First-principles data

We ran GFN1-xTB (tight binding) on In$_{2}$PAs in P$\bar{4}$m2, tetragonal (shear strain of +2.4% between the [110] and [001] directions) (remark: without LO-TO splitting) and found that its highest phonon wavenumber at q = 0 (without LO–TO splitting) is 328 cm-1.